Within HSE, Ca₃Sr₃As₄P₂ (space group P-62m, hexagonal) (at the lattice parameters of Ba₃Sr₃As₄P₂) is found to have a theoretical Eg (direct) of 1.193 eV.

Sr₂IrZnC (space group P4/mmm, tetragonal) was studied in r2SCAN+SOC, where its cell volume per atom equals 23.2 A^3/atom.

LaAg₄In₂ (space group I4/mmm, tetragonal) was studied in GGA-PBEsol, where its cell volume per atom equals 20.6 A^3/atom.

Within GGA-PBEsol, W₂GeP (space group Cmm2, orthorhombic) is found to have a density of states N(E) averaged over approximately EF ± 0.4 eV of 0.349 states/eV per atom.

Within AFQMC, SrP3 (space group C2/m) is found to have a cohesive energy of the solid of 3.797 eV/atom.

Zr2N2S (space group P-3m1) was studied in r²SCAN, where its E_f equals -2.02 eV/atom.

In₅P₂As₃ (space group I-4m2, tetragonal) was studied in WC, where its E_f equals -0.19 eV/atom.

Within HSE06+BSE, KLi₆PO₆ (space group R-3m, rhombohedral) is found to have an Eb (lowest direct exciton) of 0.878 eV and a refractive index n at 589 nm with electron-hole interaction of 1.767.

Within r²SCAN, CoAuIn₃ (space group P3m1, trigonal) (9 GPa) is found to have a cell volume per atom of 18.2 A^3/atom.

Within r²SCAN, RuPd₃Al₄ (space group Im-3m, cubic) is found to have an isotropic aggregate VP of 5.819 km s⁻¹, an aggregate shear-wave velocity VS of 2.766 km s⁻¹ and a ΘD (elastic) of 385.4 K.

In₂AlPSb₂ (space group I-4m2, tetragonal) (at the lattice parameters of In₂GaPSb₂) was studied in r²SCAN, where its average nearest-neighbor distance equals 2.634 angstrom and its Al-site bond length averaged over the 4 nearest neighbours equals 2.665 angstrom.

Within rVV10, Zr₃S₃Se₂Te (space group P3m1, trigonal) is found to have a density of states N(E) averaged over approximately EF ± 0.2 eV of 0.224 states/eV per atom.

Within GGA-PBEsol, NbMoPtAl5 (space group Pmm2) is found to have an E_f of -0.47 eV/atom.

Within r²SCAN, WRh (space group P4/mmm, tetragonal) is found to have an E_f of -0.15 eV/atom.

Sr₄CdHgAs₄ (space group Cm, monoclinic) (+1% (001) biaxial strain, out-of-plane dimension fixed) was studied in PET-OMat-S (machine-learned potential) (remark: without LO-TO splitting), where its highest phonon wavenumber at q = 0 (without LO–TO splitting) equals 160 1/cm.

NaLuRuH₆ (space group F-43m, cubic) (sheared by +2.25% between the [110] and [001] axes) was studied in r²SCAN (remark: without LO-TO splitting), where its highest phonon wavenumber at q = 0 (without LO–TO splitting) equals 1918 1/cm.

Ti3NbC2N2 (space group Cmmm) was studied in MACE-MPA-0 (machine-learned potential) (remark: without LO-TO splitting), where its highest phonon wavenumber at q = 0 (without LO–TO splitting) equals 743 1/cm.

Within PBEsol+U, Zr3MnO (space group Pm-3m) (-3% uniaxial strain along [110]) (remark: doubtful) is found to have an energy relative to the unstrained structure of 7.631 meV per atom and an applied uniaxial stress (σ > 0 for tension) of -4.528 GPa.

Within AFQMC, AlGaN₂ (space group P3m1, trigonal) (1/1 superlattice) is found to have a cohesive energy of the solid of 5.221 eV/atom.

Mg4IrCu (space group I422) (at 2.5 GPa) was studied in HISS, where its cell volume per atom equals 17.5 A^3/atom.

Within r²SCAN, V7Ir (space group I4/mmm) is found to have a lowest zone-center optical phonon frequency (negative if imaginary) of 146.3 1/cm.

Within GGA-PBEsol, NbTiCN (space group P2/m, monoclinic) is found to have a ΘD (elastic) of 824.2 K.

Within LDA, KNaTeBr₆ (space group P312, trigonal) (remark: doubtful) is found to have a mh* (harmonic average over directions) of 1.893 m_e.

CaNi3ZnAl (space group P2/m) (-0.5% uniaxial strain along [100]) was studied in PET-OMat-S (machine-learned potential), where its lowest zone-center optical phonon frequency (negative if imaginary) equals 118.2 1/cm.